compound; space group; case; theory; remark; substitution energy [eV]
Ba2Zn2O2SeTe; P3m1; point defect I_Se, substitution level 1/4; r²SCAN+D3(BJ); -; 1.48
TaMo7; R-3m; V substituting for Mo (site 2 of 4), 1 in 28; HSE; -; -0.35
PuOsB2; Pnma; point defect Ta_Pu, substitution level 1/8; PET-OMat-S (machine-learned potential); -; 0.61
tetragonal InTe; -; point defect Zn_In (4-fold site), substitution level 1/16; r²SCAN; doubtful; 0.35
L12 FePd3; -; point defect Mo_Fe, substitution level 1/8; GGA-PBEsol; -; 0.08
Ba2CuO3; Immm; point defect Y_Ba, substitution level 1/10; vdW-DF2; doubtful: it includes the strain energy of another functional's geometry; -1.87
Mg2CuGa8; Cmmm; Zn substituting for Ga (site 2 of 3), 1 in 24; MACE-MPA-0 (machine-learned potential); doubtful; 0.05
RuCu4Al10; I4/mmm; Ge substituting for Al (site 1 of 3), 1 in 20; vdW-DF2; doubtful: it includes the strain energy of another functional's geometry; 0.89